First-principles data

crystal, method, segregation energy relative to the bulk [eV]
"S-doped a-Ti0.62(Si,Ge)0.38/Si0.5Ge0.5 interface (sample 1, dopant on Si site 3 in layer 1, coordination 2 Ti + 1 Ge + 2 Si)", "PET-MAD (a learned potential, unrelaxed)", -1.65